Computed values

crystal & symmetry & theory & remark & highest-frequency Γ mode without LO–TO splitting [1/cm] \\
\hline
AuPd3Sn4 & C2/m & PET-OMat-S (machine-learned potential) & without LO-TO splitting & 188 \\
In1 Sb1 Se2 Te1 & R3m & SevenNet-0+D3(BJ) (machine-learned potential) & without LO-TO splitting & 181 \\